Computed values

Calculations on an iron dopant on an aluminum site (FeAl) (next to 4 Al and 8 Ni) in Ni$_{5}$Al$_{3}$ [Cmmm, #65] (1 in 12) with PET-OMat-S (machine-learned potential) yield a substitutional energy of 1.53 eV.

Calculations on a sulfur dopant on a carbon site (SC) (next to 4 Si) in GeSi$_{5}$C$_{2}$ [P3m1, #156] (1 in 8) with DFT-LDA (remark: doubtful: it includes the strain energy of another functional's geometry) yield a substitutional energy of -0.94 eV.

With r²SCAN+SOC, we obtain for a rubidium dopant on a barium site (RbBa) (10-fold site) in Ba$_{3}$AlO$_{5}$ [I4/mcm, #140] (1 in 24) (remark: doubtful: it includes the strain energy of another functional's geometry) a substitutional energy of 4.68 eV.

With r²SCAN+rVV10, we obtain for Pb substituting for Li in LiCd2GaSe4 [I-4] (1 in 4) (remark: doubtful: it includes the strain energy of another functional's geometry) a substitutional energy of 3.53 eV.

With PET-OMat-S (machine-learned potential), we obtain for Ag substituting for Pd (12-fold site) in SrPd6Si4 [P-6m2] (1 in 18) a substitutional energy of 1.39 eV.

Calculations on a gold dopant on a tin site (AuSn) in SnGaF$_{5}$ [C2/c, #15] (1 in 4) with SevenNet-l3i5 (machine-learned potential) yield a substitutional energy of 4.31 eV.

Calculations on an antimony dopant on a calcium site (SbCa) in CaTeO$_{4}$ [P2/c, #13] (1 in 8) with r²SCAN+D3(BJ)-ATM yield a substitutional energy of 6.50 eV.

With DFT (PBEsol), we obtain for an oxygen dopant on a phosphorus site (OP) (site 2 of 2) in Sr$_{8}$AuP$_{5}$ [I$\bar{4}$, #82] (1 in 10) a substitutional energy of -1.59 eV.

Calculations on Se substituting for N in pyrite-type GeN2 [Pa-3] (1 in 16) with r2SCAN meta-GGA yield a substitutional energy of 6.33 eV.

With HSE06 hybrid DFT, we obtain for a sulfur dopant on a boron site (SB) in NiB [Cmcm, #63] (1 in 12) a substitutional energy of 2.91 eV.

Calculations on Bi substituting for Sb (site 2 of 2) in B5P2AsSb2 [R3m] (1 in 6) with PET-OMat-S (machine-learned potential) yield a substitutional energy of 1.31 eV.

With DFT (PBEsol), we obtain for a rhodium dopant on a cobalt site (RhCo) in MnCo$_{2}$Al [Fm$\bar{3}$m, #225] (1 in 16) a substitutional energy of -0.38 eV.